First-principles data

Formula; Space group; Theory; Volume [Å³/atom]
LiBaBe₃F₉; No. 146; r2SCAN; 13.6